Simulation summary

## clean tungsten (110) surface, H2 adsorbed on a full inhibitor layer of trimethoxy(propyl)silane (bound by Si(nPr)(OMe)3 → SiC5H13O2* + CH2O* + ½ H2; 2.0 per nm²), A = 1.48 nm², P = 10 Pa
transition-state theory on rev-vdW-DF2//r2SCAN+rVV10 results
remark: r2SCAN+rVV10 missed its lab check on layers' densities and losses; the reference surface relaxed to a lower form
log10 of the equilibrium fractional coverage of the molecular (non-dissociated) precursor state at 250 °C, ignoring its reactions: -6.8

## Cu2O(100) with 5.6 bridging OH per nm² (a model of copper's native oxide), bis(ethylcyclopentadienyl)ruthenium adsorbed on a full inhibitor layer of ethanol (bound by EtOH + OH* → C2H5O* + H2O; 5.6 per nm²), less one molecule per cell,, 1.43 nm² cell, gas at 10 Pa
transition-state theory on rev-vdW-DF2//r2SCAN+rVV10 results
remark: not checked against measurements; with estimated vibrations
log10 of the equilibrium fractional coverage of the molecular (non-dissociated) precursor state at 250 °C, ignoring its reactions: -9.6

## a-SiO2 with an OH site density of 4.1 sites/nm², MoF6 adsorbed on a full inhibitor layer of bis(dimethylamino)dimethylsilane (bound by SiMe2(NMe2)2 + H* → SiC4H12N* + C2H7N; 2.1 per nm²), A = 1.45 nm², P = 10 Pa
transition-state theory on r2SCAN+rVV10 results
remark: not checked against measurements; one patch of a glass that a learned potential made; the slab has a lower form; with estimated vibrations
log10 of the equilibrium fractional coverage of the molecular (non-dissociated) precursor state at 400 °C, ignoring its reactions: -7.5

## clean ruthenium (0001) surface, trimethylaluminium adsorbed on a full inhibitor layer of acetic acid (bound by AcOH → C2H3O2* + ½ H2; 7.6 per nm²), A = 1.57 nm², P = 10 Pa
transition-state theory on r2SCAN+rVV10 results
remark: not checked against measurements; the inhibitors move aside, over an unknown barrier; with estimated vibrations
log10 of the equilibrium fractional coverage of the molecular (non-dissociated) precursor state at 250 °C, ignoring its reactions: -5.8

## a-Al2O3 with an OH site density of 7.2 sites/nm², 1,3-diisopropylimidazol-2-ylidene adsorbed, A = 2.22 nm², P = 10 Pa
transition-state theory on ωB97M-V//r2SCAN+rVV10 results
remark: not checked against measurements; one patch of a glass that a learned potential made; the slab has a lower form
log10 of the equilibrium fractional coverage of the molecular (non-dissociated) precursor state at 250 °C, ignoring its reactions: 0.0

## clean molybdenum (110) surface, tetrakis(dimethylamido)hafnium adsorbed on a full inhibitor layer of 3-hexyne (bound by hexyne → C6H9* + ½ H2; 3.3 per nm²), less one molecule per cell,, A = 1.54 nm², P = 10 Pa
transition-state theory on r2SCAN+rVV10 results
remark: not checked against measurements; with estimated vibrations
log10 of the equilibrium fractional coverage of the molecular (non-dissociated) precursor state at 250 °C, ignoring its reactions: -7.6

## amorphous MoO3 with 4.1 OH per nm² (a model of molybdenum's native oxide), MoCl5 adsorbed on a full inhibitor layer of ethanol (bound by EtOH + OH* → C2H5O* + H2O; 3.4 per nm²), 1.46 nm² cell, gas at 10 Pa
transition-state theory on HSE06-D3(BJ)//r2SCAN+rVV10 results
remark: not checked against measurements; one patch of a glass that a learned potential made; with estimated vibrations
log10 of the equilibrium fractional coverage of the molecular (non-dissociated) precursor state at 400 °C, ignoring its reactions: -4.6

## monoclinic HfO2(-111) chlorinated to 2.3 Cl/nm² at terminal sites and 6.9 Cl/nm² at bridging sites, MoOCl4 adsorbed, A = 1.31 nm², P = 10 Pa
transition-state theory on ωB97M-V//r2SCAN+rVV10 results
remark: not checked against measurements; includes the strain of a crowded layer
log10 of the equilibrium fractional coverage of the molecular (non-dissociated) precursor state at 250 °C, ignoring its reactions: -6.9

## clean platinum (111) surface, HfCl4 adsorbed on a full inhibitor layer of butanethiol (bound by BuSH → C4H9S* + ½ H2; 5.4 per nm²), less one molecule per cell,, A = 1.67 nm², P = 10 Pa
transition-state theory on r2SCAN+rVV10 results
remark: not checked against measurements; with estimated vibrations
log10 of the equilibrium fractional coverage of the molecular (non-dissociated) precursor state at 250 °C, ignoring its reactions: -9.1

## amorphous Si3N4 with 4.3 NH2 and 4.3 NH per nm², butanal adsorbed, 1.16 nm² cell, gas at 10 Pa
transition-state theory on rev-vdW-DF2//r2SCAN+rVV10 results
remark: not checked against measurements; one patch of a glass that a learned potential made; the slab has a lower form
log10 of the equilibrium fractional coverage of the molecular (non-dissociated) precursor state at 250 °C, ignoring its reactions: -7.6

## AlN(0001) with three NH2 and one NH3 per four surface Al atoms, tricarbonyl(trimethylenemethane)ruthenium adsorbed, A = 1.00 nm², P = 10 Pa
transition-state theory on optB88-vdW//r2SCAN+rVV10 results
remark: not checked against measurements; the polar slab has an unscreened field
log10 of the equilibrium fractional coverage of the molecular (non-dissociated) precursor state at 250 °C, ignoring its reactions: -7.8

## hydroxylated monoclinic ZrO2(-111), with 4.5 bridging OH per nm², 3-hexyne adsorbed, 1.33 nm² cell, gas at 10 Pa
transition-state theory on ωB97M-V//r2SCAN+rVV10 results
remark: not checked against measurements
log10 of the equilibrium fractional coverage of the molecular (non-dissociated) precursor state at 250 °C, ignoring its reactions: -5.4